Calculated properties

zinc-blende BiGa (F-43m) (uniaxial [001] strain of +1.6%) was studied in PET-OMat-S (machine-learned potential), where its energy relative to the unstrained structure equals 1.083 meV atom⁻¹ and its longitudinal stress in uniaxial tension (+) or compression (−) equals 0.599 GPa.
Within GGA-PBEsol, CoGe7Ni7Si (Cm) ((100)-plane biaxial strain: +2.25%) is found to have an energy relative to the unstrained structure of 6.878 meV atom⁻¹ and a mean biaxial stress (tension positive) of 3.908 GPa.
cubic CTa (under uniaxial strain of +1.5% in the [111] direction, other dimensions fixed) was studied in LAK (remark: doubtful: it includes the strain energy of another functional's geometry), where its energy relative to the unstrained structure equals -7.663 meV atom⁻¹.
Fe3Ge (Pm-3m) (-1.5% uniaxial strain along [110]) was studied in r²SCAN (remark: doubtful), where its energy relative to the unstrained structure equals 1.888 meV atom⁻¹ and its longitudinal stress in uniaxial tension (+) or compression (−) equals -3.320 GPa.
Within EAM (force field), Co2Fe2Ni7Pt (Pmm2) ((001)-plane biaxial strain: +4.5%) is found to have an energy relative to the unstrained structure of 10.89 meV atom⁻¹ and a mean biaxial stress (tension positive) of 2.297 GPa.
Al3CoCu (P3m1) ((11-20)-plane biaxial strain: +2%) was studied in EAM (force field), where its energy relative to the unstrained structure equals 1.837 meV atom⁻¹ and its mean biaxial stress (tension positive) equals 0.761 GPa.
Within GGA-PBEsol, N2NbV (P-6m2) (under biaxial strain of +3% in the (11-20) plane, other dimensions fixed) (remark: doubtful: it includes the strain energy of another functional's geometry) is found to have an energy relative to the unstrained structure of 61.14 meV atom⁻¹.
Within PET-MAD-S 1.6 (machine-learned potential), Ga2AlBP4 (Pm) (-1.5% biaxial strain in the (001) plane) is found to have an energy relative to the unstrained structure of 5.522 meV atom⁻¹ and a mean biaxial stress (tension positive) of -3.339 GPa.
C3HfV4 (P6_3/mmc) (uniaxial [0001] strain of +2%) was studied in PET-MAD-S 1.6 (machine-learned potential), where its energy relative to the unstrained structure equals 4.277 meV atom⁻¹ and its longitudinal stress in uniaxial tension (+) or compression (−) equals 6.066 GPa.
Within EAM (force field), Mo6TaW (Pm) ((001)-plane biaxial strain: -0.5%) is found to have an energy relative to the unstrained structure of 1.108 meV atom⁻¹ and a mean biaxial stress (tension positive) of -2.243 GPa.
A two-dimensional crystal of FeMnTe2 (uniaxial ΔL/L0 = +2% along the in-plane direction orthogonal to a shortest lattice vector) was studied in SevenNet-0 (machine-learned potential), where its energy relative to the unstrained structure equals 1.725 meV atom⁻¹ and its in-plane uniaxial stress (+ tensile, − compressive) equals 0.773 N/m.
Within GFN1-xTB (tight binding), AsGa2In2P3 (R3m) ((0001)-plane biaxial strain: -1.5%) is found to have an energy relative to the unstrained structure of 4.370 meV atom⁻¹ and a mean biaxial stress (tension positive) of -1.966 GPa.
FeMnNiPt (Pmmm) (under biaxial strain of -2.4% in the (001) plane, other dimensions fixed) was studied in MACE-MPA-0 (machine-learned potential), where its energy relative to the unstrained structure equals 17.96 meV atom⁻¹ and its mean biaxial stress (tension positive) equals -9.582 GPa.
CuMg4O5 (I4/mmm) ((001)-plane biaxial strain: +2%) was studied in PET-OMat-S (machine-learned potential), where its energy relative to the unstrained structure equals 5.634 meV atom⁻¹ and its mean biaxial stress (tension positive) equals 4.582 GPa.
Within PET-MAD-S 1.6 (machine-learned potential), N4Nb2TaZr (Pmm2) (under biaxial strain of -3% in the (001) plane, other dimensions fixed) is found to have an energy relative to the unstrained structure of 40.90 meV atom⁻¹ and a mean biaxial stress (tension positive) of -21.75 GPa.
Within PET-OMat-S (machine-learned potential), Ag5CuSn2 (Pm) (uniaxial [010] strain of -1%) is found to have an energy relative to the unstrained structure of 0.286 meV atom⁻¹ and a longitudinal stress in uniaxial tension (+) or compression (−) of -0.489 GPa.
Within GGA-PBE, rock-salt NaF (Fm-3m) (+1% biaxial strain in the (111) plane) is found to have an energy relative to the unstrained structure of 0.442 meV atom⁻¹ and a mean biaxial stress (tension positive) of 0.875 GPa.
ordered ZnSe0.5Te0.5 (P3m1) ((0001)-plane biaxial strain: +2%) was studied in Stillinger-Weber (force field), where its energy relative to the unstrained structure equals 8.786 meV atom⁻¹ and its mean biaxial stress (tension positive) equals 2.581 GPa.
I6PtRb2 (Fm-3m) ((001)-plane biaxial strain: +1.5%) was studied in r²SCAN, where its energy relative to the unstrained structure equals 0.786 meV atom⁻¹ and its mean biaxial stress (tension positive) equals 0.200 GPa.
AsB (P6_3/mmc) ((0001)-plane biaxial strain: +1%) was studied in rev-vdW-DF2, where its energy relative to the unstrained structure equals 4.768 meV atom⁻¹ and its mean biaxial stress (tension positive) equals 4.132 GPa.
ordered Ge1.5Si1.5N4 (Pm) (uniaxial [001] strain of +0.5%) was studied in MACE-MPA-0 (machine-learned potential), where its energy relative to the unstrained structure equals 0.222 meV atom⁻¹ and its longitudinal stress in uniaxial tension (+) or compression (−) equals 1.228 GPa.
Within GGA-PBEsol, BrCs2I5Sn (I4mm) ((001)-plane biaxial strain: +2.4%) is found to have an energy relative to the unstrained structure of 1.799 meV atom⁻¹ and a mean biaxial stress (tension positive) of 0.282 GPa.
Within PET-OMAD-S (machine-learned potential), CN2Ta3 (Amm2) ((010)-plane biaxial strain: +1.5%) is found to have an energy relative to the unstrained structure of 8.703 meV atom⁻¹ and a mean biaxial stress (tension positive) of 8.047 GPa.
wurtzite InN ((0001)-plane biaxial strain: +3%) was studied in r²SCAN, where its energy relative to the unstrained structure equals 20.93 meV atom⁻¹ and its mean biaxial stress (tension positive) equals 7.048 GPa.
Bi4GeSnTe8 (C2/m) ((001)-plane biaxial strain: -0.75%) was studied in MACE-MPA-0 (machine-learned potential), where its energy relative to the unstrained structure equals 0.516 meV atom⁻¹ and its mean biaxial stress (tension positive) equals -0.338 GPa.
CaCH2O3Cl (C2/m) (-1% biaxial strain in the (001) plane) was studied in r²SCAN, where its energy relative to the unstrained structure equals 1.349 meV atom⁻¹ and its mean biaxial stress (tension positive) equals -1.555 GPa.
Within PET-OMAD-S (machine-learned potential), Cd3TeS2 (Cmc21) (+3.6% uniaxial strain along [100], other dimensions held) is found to have an energy relative to the unstrained structure of 7.946 meV atom⁻¹ and a longitudinal stress in uniaxial tension (+) or compression (−) of 2.515 GPa.
Within r²SCAN, ZrV4N5 (Immm) (-1.2% uniaxial strain along [100]) (remark: doubtful) is found to have an energy relative to the unstrained structure of 1.850 meV atom⁻¹.
Within PET-OMat-S (machine-learned potential), GeHf5N8 (I-4) (under biaxial strain of -2.25% in the (001) plane, other dimensions fixed) is found to have an energy relative to the unstrained structure of 10.27 meV atom⁻¹ and a mean biaxial stress (tension positive) of -4.309 GPa.
Within PET-MAD-S 1.6 (machine-learned potential), a sheet of WMoO6 (-1.6% biaxial strain in its plane) is found to have an energy relative to the unstrained structure of 7.866 meV atom⁻¹ and a mean normal membrane stress (tension positive) of -4.607 N/m.
ZrTa4C5 (R-3m) (-3% biaxial strain in the (0001) plane) was studied in PET-OMAD-S (machine-learned potential), where its energy relative to the unstrained structure equals 30.57 meV atom⁻¹ and its mean biaxial stress (tension positive) equals -15.30 GPa.
Br2CsFPb (P4/mmm) (uniaxial [110] strain of -2.25%) was studied in MACE-MPA-0+D3(BJ) (machine-learned potential), where its energy relative to the unstrained structure equals 0.934 meV atom⁻¹ and its longitudinal stress in uniaxial tension (+) or compression (−) equals -0.369 GPa.